Simulation summary

HSE06 ΔSCF on r2SCAN+rVV10 geometries gives an F atom (bonded to Xe) of intact adsorbed XeF2 on bare monoclinic HfO2(-111) (coverage 0.76 per nm²) (remark: its lab check passed, but had no case like this; at best metastable, as a reacted form is lower; less sure, as electrons probably drifted into a level that the hole pulls down) a F 1s core ionization energy (relative to the vacuum level of the surface with no adsorbate, calibrated using one experimental peak) of 690.78 eV.